Simulation summary

According to DFT (r2SCAN), the (201) facet of monoclinic scandium zirconium oxide (Sc₆Zr₂O) (C2/m, #12) has a surface energy of 1.2 J/m^2. At the DFT (r2SCAN) level, the (311̄) facet of monoclinic strontium vanadium oxide (Sr₄V₄O₁₁) (C2/m, #12) shows a surface energy of 1.1 J/m^2. At the DFT (r2SCAN) level, the (210) surface of NiAs2O4 (P42/mbc) (remark: may be polar) shows a surface energy of 0.5 J/m^2. At the r2SCAN+rVV10 level, monoclinic ordered Tl₃Te₁.₅S₀.₅(001) surface (C2/m, #12) shows a surface energy of 0.2 J/m^2. At the DFT (r2SCAN) level, the (111) facet of tetragonal yttrium copper antimonide (YCuSb₂) (P4/nmm, #129) shows a surface energy of 0.8 J/m^2. According to DFT (r2SCAN), the (01-15) surface of V5Ga2C3 (R-3m) has a surface energy of 2.2 J/m^2. At the r2SCAN+rVV10 level, monoclinic TlBiP₂Se₆(011) surface (P2₁/c, #14) (remark: perhaps lowered by a distortion) shows a surface energy of 0.3 J/m^2. At the DFT (r2SCAN) level, the (101̄0) facet of hexagonal Hf₃Sn intermetallic (P6₃/mmc, #194) shows a surface energy of 1.6 J/m^2. According to DFT (r2SCAN), hcp Ni(101̄0) surface (P6₃/mmc, #194) has a surface energy of 2.2 J/m^2. In experiments on Ni (Fm-3m), the mean surface energy is 1.9 J/m². At the DFT (r2SCAN) level, monoclinic ordered GdI₀.₅Cl₂.₅(102̄) surface (Pm, #6) shows a surface energy of 0.1 J/m^2. At the DFT (r2SCAN) level, monoclinic Cu₂ZnSiTe₂S₂(120) surface (C2, #5) shows a surface energy of 0.4 J/m^2. At the DFT (r2SCAN) level, the (011) facet of monoclinic lead titanium oxide (PbTi₃O₇) (P2₁/m, #11) shows a surface energy of 0.7 J/m^2. At the DFT (r2SCAN) level, the (111) surface of TlBH4 (F-43m) shows a surface energy of 0.2 J/m^2. According to r2SCAN+rVV10, the (321) facet of cubic Ba₂AuBi intermetallic (Fm3̄m, #225) has a surface energy of 0.6 J/m^2. According to r2SCAN+rVV10, tetragonal Al₂GeS(211) surface (I4̄2d, #122) has a surface energy of 1.0 J/m^2. At the DFT (r2SCAN) level, the (010) facet of triclinic potassium lithium lead oxide (KLi₃PbO₄) (P1̄, #2) shows a surface energy of 0.5 J/m^2. At the DFT (r2SCAN) level, trigonal Ti₆ON(112̄3) surface (P3̄1c, #163) shows a surface energy of 2.3 J/m^2. According to DFT (r2SCAN), the (111) facet of tetragonal calcium lanthanum silver fluoride (Ca₂LaAgF₈) (I4/mmm, #139) has a surface energy of 0.6 J/m^2. At the r2SCAN+rVV10 level, rhombohedral Sn₄SbTe₃(011̄8) surface (R3̄m, #166) shows a surface energy of 0.4 J/m^2. According to r2SCAN+rVV10, the (10-1) surface of Na3HgBi (P21/m) has a surface energy of 0.4 J/m^2. At the DFT (r2SCAN) level, orthorhombic In₂W₃O₁₂(100) surface shows a surface energy of 0.4 J/m^2. According to DFT (r2SCAN), the (001) facet of Han purple (BaCuSi₂O₆) (I4/mmm, #139) has a surface energy of 0.6 J/m^2. According to r2SCAN+rVV10, the (201̄) facet of monoclinic cesium zirconium tungsten oxide (Cs₂ZrW₃O₁₂) (C2, #5) has a surface energy of 0.7 J/m^2. According to DFT (r2SCAN), the (111) facet of orthorhombic copper manganese sulfide (Cu₂MnS₃) (Fdd2, #43) has a surface energy of 0.5 J/m^2. At the DFT (r2SCAN) level, monoclinic Sm₂Ge₂O₇(132) surface (C2/m, #12) shows a surface energy of 1.1 J/m^2. According to DFT (r2SCAN), the (001) facet of tetragonal TaPd intermetallic (P4/nmm, #129) has a surface energy of 1.9 J/m^2. According to DFT (r2SCAN), CuAu-ordered In₀.₅Al₀.₅As(110) surface (P4̄m2, #115) has a surface energy of 0.9 J/m^2. At the DFT (r2SCAN) level, the (301) facet of tetragonal Nb₃Ga₂ intermetallic (P4/mbm, #127) shows a surface energy of 2.5 J/m^2. According to DFT (r2SCAN), the (001) surface of VO2 (C2) has a surface energy of 0.6 J/m^2. According to DFT (r2SCAN), the (331) surface of FeNi7 (Fm-3m) has a surface energy of 2.5 J/m^2. At the r2SCAN+rVV10 level, the (001) facet of monoclinic lithium tin selenide (Li₂SnSe₃) (Cc, #9) shows a surface energy of 0.5 J/m^2. At the DFT (r2SCAN) level, the (221) facet of tetragonal Th₂Cu₂Sn intermetallic (P4/mbm, #127) shows a surface energy of 1.3 J/m^2.